First-principles data

| Formula | Symmetry | Method | Formation energy [eV/atom] |
|---|---|---|---|
| Ag1 Cu1 Mg1 Y1 | F-43m, no. 216 | DFT-r2SCAN | -0.2 |